1. 180° domain wall of (010) orientation in HfO2 in its polar orthorhombic Pca2_1 structure, tetragonal pattern retained, polar layers in registry, ε_a = -3% and ε_b = 0% normal to the polar axis: DFT (r2SCAN) (remark: not checked against measurements) γ_DW 438.2 mJ/m², domain-wall migration barrier for a one-step shift of the whole wall, with O staying in its cation tetrahedron 38.7 mJ/m², change of P across the DW, with O remaining inside its cation tetrahedron 113.8 μC cm⁻²
2. InGaZnO4 with an amorphous structure, In atom (bonded to 6 O; to 5 O without the defect; 3.20 Å from the defect) at interstitial H (charge -1; as a hydroxyl; nearest metals Ga at 2.4 Å, In at 2.5 Å, In at 2.7 Å, In at 2.9 Å and In at 3.1 Å): LAK on r2SCAN geometries (remark: such values missed their lab check, which had only other elements; a learned potential made the glass; metals trap two of the electrons, and in HSE06 such forms are almost never as stable as charge +1; includes a lasting rearrangement of the glass) C_Q (e²qQ/h) of ¹¹⁵In -214 MHz
3. OH-terminated amorphous SiO2 (4.1 OH nm⁻²), reaction O-H* + RuCpEt(CO)2 → O-RuEt(CO)2* + CpH (RuCpEt(CO)2 = dicarbonyl(cyclopentadienyl)(ethyl)ruthenium) at a full inhibitor layer of (dimethylamino)trimethylsilane (bound by SiMe3(NMe2) + H* → SiC3H9* + C2H7N; 2.8 per nm²), surface cell area 1.45 nm²: HSE06-D3(BJ)//r2SCAN+rVV10 (remark: not checked against measurements; a higher saddle may lie on the way; an unconfirmed saddle; one patch of a glass that a learned potential made; the slab has a lower form) transition-state level, with the zero of energy at the separated reactants 2.84 eV, activation energy from the adsorbed state 3.46 eV, increase in TS energy caused by the inhibitor, relative to the uninhibited surface, each at its best site 2.37 eV
4. reaction Ru(hfac)2(CO)2* → Ru(CF3C(O)CC(CF3)O)(hfac)(CO)2* + H* on Ru(0001), hfac: hexafluoroacetylacetonate: r2SCAN+rVV10//rev-vdW-DF2 (remark: the same calculation in rev-vdW-DF2 missed its lab check) forward activation barrier from the adsorbed reactant 1.27 eV, transition-state energy referenced to the vapour-phase reactant -3.19 eV